crystal, space group, theory, remark, result
Ca7NbSi4O17F, Pc, r2SCAN, signs depend on the cell's orientation, electro-optic coefficient r51 1.03 pm/V; electro-optic coefficient r11 -0.91 pm/V; electro-optic coefficient r31 -0.65 pm/V; electro-optic coefficient r53 -0.32 pm/V; electro-optic coefficient r21 -0.24 pm/V; electro-optic coefficient r23 -0.24 pm/V
orthorhombic ordered ZnTe0.8S0.2, Imm2, r2SCAN and r2SCAN+rVV10, signs depend on the cell's orientation, electro-optic coefficient r42 -3.31 pm/V; electro-optic coefficient r23 -3.07 pm/V; electro-optic coefficient r13 2.94 pm/V; electro-optic coefficient r51 2.90 pm/V; electro-optic coefficient r33 -0.07 pm/V
trigonal O2SrZn, P3121, r2SCAN, signs depend on the cell's orientation, electro-optic coefficient r11 -2.96 pm/V; electro-optic coefficient r41 0.65 pm/V
orthorhombic BeCdS2, Pmc21, r2SCAN, signs depend on the cell's orientation, electro-optic coefficient r33 -1.89 pm/V; electro-optic coefficient r23 1.42 pm/V; electro-optic coefficient r42 1.03 pm/V; electro-optic coefficient r51 0.62 pm/V; electro-optic coefficient r13 0.13 pm/V
monoclinic AlAs3O9, Cc, r2SCAN, signs depend on the cell's orientation, electro-optic coefficient r51 -0.32 pm/V; electro-optic coefficient r53 -0.28 pm/V; electro-optic coefficient r62 -0.07 pm/V; electro-optic coefficient r21 -0.01 pm/V
eulytite-type Bi4Ge3O12, -, r2SCAN, signs depend on the cell's orientation, electro-optic coefficient r41 -0.94 pm/V
triclinic La3O12Y5, P1, r2SCAN, signs depend on the cell's orientation, electro-optic coefficient r62 -0.11 pm/V; electro-optic coefficient r41 -0.11 pm/V; electro-optic coefficient r33 0.10 pm/V; electro-optic coefficient r23 -0.06 pm/V; electro-optic coefficient r42 0.03 pm/V; electro-optic coefficient r31 -0.02 pm/V
LaGaOSe2, Pca21, r2SCAN, signs depend on the cell's orientation, electro-optic coefficient r33 1.57 pm/V; electro-optic coefficient r42 -0.68 pm/V; electro-optic coefficient r51 -0.63 pm/V; electro-optic coefficient r13 -0.56 pm/V; electro-optic coefficient r23 -0.41 pm/V
rhombohedral Ag3SSe3V, R3m, r2SCAN and r2SCAN+rVV10, signs depend on the cell's orientation, electro-optic coefficient r13 1.01 pm/V; electro-optic coefficient r33 0.95 pm/V; electro-optic coefficient r51 0.62 pm/V; electro-optic coefficient r22 0.19 pm/V
Cu2CdSiTe2S2, C2, r2SCAN, signs depend on the cell's orientation, electro-optic coefficient r32 3.58 pm/V; electro-optic coefficient r43 3.15 pm/V; electro-optic coefficient r63 2.42 pm/V; electro-optic coefficient r52 2.31 pm/V; electro-optic coefficient r22 2.20 pm/V; electro-optic coefficient r41 1.98 pm/V
monoclinic O5Ta2, Cm, r2SCAN, signs depend on the cell's orientation, electro-optic coefficient r23 0.69 pm/V; electro-optic coefficient r42 0.64 pm/V; electro-optic coefficient r53 0.13 pm/V; electro-optic coefficient r31 -0.06 pm/V
triclinic ordered Hf0.25Zr0.75O2, P1, r2SCAN, signs depend on the cell's orientation, electro-optic coefficient r32 8.50 pm/V; electro-optic coefficient r22 -7.87 pm/V; electro-optic coefficient r12 2.72 pm/V; electro-optic coefficient r43 2.12 pm/V; electro-optic coefficient r61 1.33 pm/V; electro-optic coefficient r33 -0.33 pm/V
Sr3Sc4O9, R3, r2SCAN, signs depend on the cell's orientation, electro-optic coefficient r33 -5.13 pm/V; electro-optic coefficient r11 0.87 pm/V; electro-optic coefficient r13 -0.69 pm/V; electro-optic coefficient r22 0.39 pm/V; electro-optic coefficient r41 -0.23 pm/V; electro-optic coefficient r51 0.12 pm/V
rhombohedral BiCaO3, R3, r2SCAN, signs depend on the cell's orientation, electro-optic coefficient r22 -4.83 pm/V; electro-optic coefficient r11 -4.56 pm/V; electro-optic coefficient r33 4.32 pm/V; electro-optic coefficient r13 2.24 pm/V; electro-optic coefficient r51 1.49 pm/V; electro-optic coefficient r41 -0.20 pm/V
monoclinic AsS2, C2, r2SCAN and r2SCAN+rVV10, signs depend on the cell's orientation, electro-optic coefficient r22 14.1 pm/V; electro-optic coefficient r12 0.85 pm/V; electro-optic coefficient r43 0.58 pm/V; electro-optic coefficient r61 0.54 pm/V; electro-optic coefficient r41 0.51 pm/V; electro-optic coefficient r52 0.48 pm/V
triclinic F7In3Zr, P1, r2SCAN and r2SCAN+rVV10, signs depend on the cell's orientation, electro-optic coefficient r32 -5.08 pm/V; electro-optic coefficient r42 3.55 pm/V; electro-optic coefficient r51 3.48 pm/V; electro-optic coefficient r21 3.14 pm/V; electro-optic coefficient r22 2.61 pm/V; electro-optic coefficient r31 2.47 pm/V
tetragonal IrO4Ta, I41md, r2SCAN, signs depend on the cell's orientation, electro-optic coefficient r33 -2.76 pm/V; electro-optic coefficient r51 -2.33 pm/V; electro-optic coefficient r13 1.98 pm/V
ZnIn2Te2Se2, P1, r2SCAN and r2SCAN+rVV10, signs depend on the cell's orientation, electro-optic coefficient r22 -0.64 pm/V; electro-optic coefficient r53 -0.60 pm/V; electro-optic coefficient r23 0.58 pm/V; electro-optic coefficient r11 -0.54 pm/V; electro-optic coefficient r33 0.54 pm/V; electro-optic coefficient r12 0.34 pm/V
tetragonal Ga2S2Te, I41md, r2SCAN and r2SCAN+rVV10, signs depend on the cell's orientation, electro-optic coefficient r33 -1.50 pm/V; electro-optic coefficient r13 0.56 pm/V; electro-optic coefficient r51 0.43 pm/V
BeSnP2, I-42d, r2SCAN, signs depend on the cell's orientation, electro-optic coefficient r63 -1.26 pm/V; electro-optic coefficient r41 -0.82 pm/V
monoclinic GeS2Sr, Pm, r2SCAN, signs depend on the cell's orientation, electro-optic coefficient r62 43.7 pm/V; electro-optic coefficient r11 8.21 pm/V; electro-optic coefficient r42 8.09 pm/V; electro-optic coefficient r21 7.72 pm/V; electro-optic coefficient r31 -2.46 pm/V; electro-optic coefficient r51 1.81 pm/V
triclinic AsO3Sr, P1, r2SCAN, signs depend on the cell's orientation, electro-optic coefficient r41 -2.70 pm/V; electro-optic coefficient r52 -1.62 pm/V; electro-optic coefficient r63 -1.51 pm/V; electro-optic coefficient r32 0.91 pm/V; electro-optic coefficient r62 -0.77 pm/V; electro-optic coefficient r11 0.70 pm/V
monoclinic ordered FeAs0.5P1.5, Pm, r2SCAN, signs depend on the cell's orientation, electro-optic coefficient r11 -1.35 pm/V; electro-optic coefficient r21 -0.65 pm/V; electro-optic coefficient r31 -0.58 pm/V; electro-optic coefficient r13 -0.56 pm/V; electro-optic coefficient r33 -0.35 pm/V; electro-optic coefficient r62 -0.35 pm/V
rhombohedral GeMgO12S3, R3c, r2SCAN, signs depend on the cell's orientation, electro-optic coefficient r33 -0.54 pm/V; electro-optic coefficient r51 -0.52 pm/V; electro-optic coefficient r22 -0.21 pm/V; electro-optic coefficient r13 0.07 pm/V
rhombohedral Bi2O6PdZn, R3, r2SCAN, signs depend on the cell's orientation, electro-optic coefficient r13 5.82 pm/V; electro-optic coefficient r33 5.33 pm/V; electro-optic coefficient r51 4.70 pm/V; electro-optic coefficient r11 -3.85 pm/V; electro-optic coefficient r41 -2.58 pm/V; electro-optic coefficient r22 -0.70 pm/V
Cd4BeTe5, I-4, r2SCAN and r2SCAN+rVV10, signs depend on the cell's orientation, electro-optic coefficient r41 -3.49 pm/V; electro-optic coefficient r63 -3.39 pm/V; electro-optic coefficient r13 -2.69 pm/V; electro-optic coefficient r51 -2.67 pm/V
monoclinic ordered ZrSe1.5S1.5, Pm, r2SCAN and r2SCAN+rVV10, signs depend on the cell's orientation, electro-optic coefficient r62 0.16 pm/V; electro-optic coefficient r21 0.09 pm/V; electro-optic coefficient r23 -0.05 pm/V; electro-optic coefficient r42 0.03 pm/V
orthorhombic Ca5F22Zr3, P21212, r2SCAN, signs depend on the cell's orientation, electro-optic coefficient r52 0.22 pm/V; electro-optic coefficient r63 -0.19 pm/V; electro-optic coefficient r41 -0.01 pm/V
tetragonal BiCa4OSb, I4mm, r2SCAN and r2SCAN+rVV10, signs depend on the cell's orientation, electro-optic coefficient r13 2.39 pm/V; electro-optic coefficient r33 0.90 pm/V; electro-optic coefficient r51 0.41 pm/V
hexagonal SZn, P63mc, r2SCAN, signs depend on the cell's orientation, electro-optic coefficient r33 -2.08 pm/V; electro-optic coefficient r51 1.02 pm/V; electro-optic coefficient r13 1.02 pm/V
MgGa2TeSe3, P1, r2SCAN and r2SCAN+rVV10, signs depend on the cell's orientation, electro-optic coefficient r51 0.80 pm/V; electro-optic coefficient r42 -0.77 pm/V; electro-optic coefficient r13 0.73 pm/V; electro-optic coefficient r31 -0.70 pm/V; electro-optic coefficient r43 0.66 pm/V; electro-optic coefficient r32 0.64 pm/V
tetragonal PtRuSb2Zr2, I-42d, r2SCAN, signs depend on the cell's orientation, electro-optic coefficient r63 0.43 pm/V; electro-optic coefficient r41 0.20 pm/V